Computed values

Formula	System	Method	Remark	Lower limit of log10 of the uptake rate on TiN(100) over that on Si3N4 (250 °C)	Lower limit of log10 of the uptake rate on TiN(100) over that on Si3N4 (400 °C)	Lower limit of log10 of the uptake rate on TiN(100) over that on Si3N4 (550 °C)	Upper limit of log10 of the uptake rate on TiN(100) over that on Si3N4 (250 °C)	Upper limit of log10 of the uptake rate on TiN(100) over that on Si3N4 (400 °C)	Upper limit of log10 of the uptake rate on TiN(100) over that on Si3N4 (550 °C)
bare TiN(100) compared with a-Si3N4 terminated by 4.3 NH2 and 4.3 NH groups per nm²	initial uptake of SiH2I2 after the inhibitor butanethiol (100 Pa; a layer with a one-molecule gap in each cell wherever it stays), under 10 Pa of precursor	transition-state theory on rev-vdW-DF2//r²SCAN+rVV10 (no better than guessing on published processes)	this method missed its lab check on sticking probabilities; first steps on ideal surfaces, not a film's selectivity; one patch of a glass that a learned potential made; the limits are for a further step that takes 1 s or no time; the slab has a lower form; this approach missed its lab check on selectivity; uptake on TiN(100) is rough	-11.8	-11.6	-11.5	-4.7	-3.4	-2.6